OSG (SiCOH) with one methyl group per three Si atoms (modeled as Si₃₀C₁₀O₅₅H₃₀), reaction Si-O + HBr → Si-Br + H-O of one molecule with one Si-O bond, attack on Si bonded to 3 O and 1 C, cleaving one 1.65 Å bond to O that bridges 2 Si at 122°, site chosen for low TS energy / r2SCAN+rVV10 (remark: the glass is a bond-switching model; rough, as the saddle's unstable mode wasn't resolved) / zero-point vibrational energy (ZPVE) correction to the saddle-point energy relative to the free molecule and the gas-free glass: 0.11 eV